DFT results

With HSE06, we obtain for a pair made of zinc on the gallium site and manganese on the gallium site in wurtzite GaN [P6$_3$mc, #186] (charge -1, spin 2, about Cs symmetry, nucleus: Ga with 4 N at 1.92 to 1.96 Å, 3.16 Å from the atom with the most spin, mean of 2 alike) (remark: the isotropic part lacks core polarization) a gallium-69 hyperfine parameter along the principal axis of weakest coupling of 8.91 MHz, an intermediate-magnitude principal value of the ⁶⁹Ga hyperfine tensor of 9.77 MHz and a ⁶⁹Ga principal hyperfine coupling constant (largest in magnitude) of 11.5 MHz.
Calculations on iridium on the gallium site in β-Ga$_2$O$_3$ [C2/m, #12] (charge +2, spin 1, on the Ga site with 6 O at a mean 2.00 Å, about Cs symmetry, nucleus: Ga with 6 O at 1.91 to 2.11 Å, 3.13 Å from the atom with the most spin, mean of 2 alike) with HSE06 (remark: the isotropic part lacks core polarization) yield a gallium-69 hyperfine parameter along the principal axis of weakest coupling of -10.3 MHz, an intermediate-magnitude principal value of the ⁶⁹Ga hyperfine tensor of -11.2 MHz and a ⁶⁹Ga principal hyperfine coupling constant (largest in magnitude) of -11.4 MHz.